An Y–vacancy defect pair (Y_Zr–V_O) in ordered Hf0.5Zr0.5O2 (space group #7) (O position, neighbour shell 1 Hf + 2 Zr averaging 2.11 Å, spin moment 1 μB at q = +2, 0 μB at q = +1) was studied in HSE06 (remark: the host also self-traps holes; from an extrapolated curve; such barriers missed their lab check, and real ones can be far lower), where its Marcus activation energy for hole capture by the defect in charge state +1 equals 0.13 eV.

A Re-for-Ga substitution in β-gallium(III) oxide (space group #12) (Ga site, CN = 4 (O), d_avg = 1.84 Å, M = 0 μB (q = +4), 1 μB (q = +3), metastable at q = +3) was studied in HSE06 (remark: one vibration describes it poorly; such barriers missed their lab check, and real ones can be far lower), where its ΔE_b for e⁻ capture (Marcus), initial charge state +4 equals 0.49 eV.